* adsorbed Ta(CH3O) on Si-terminated TaSi2(10-12): rev-vdW-DF2 d_min(Ta–Si), adsorbate Ta to surface Si 2.56 angstrom, shortest Ta-Ta bond length at the adsorbate/surface interface 3.19 angstrom, C–H bond length in the adsorbate 1.10 angstrom, Ta–O bond length in the adsorbate 1.87 angstrom, C–O bond length in the adsorbate 1.41 angstrom